- Al2NP (#156), +1% biaxial strain parallel to (0001): HSE06 calculated smallest direct gap 0.770 eV
- 3R β-CuCNS (#160), uniaxial strain ∥ [11-20]: +1%: PBEsol energy relative to the unstrained cell 0.209 meV/atom, uniaxial stress, positive in tension 0.396 GPa
- ordered Mg0.5Zn0.5SnSe1.5Te0.5 (#8): r2SCAN bulk modulus 29 GPa
- Mg2B (#164): LDA volume 15.5 Å³/atom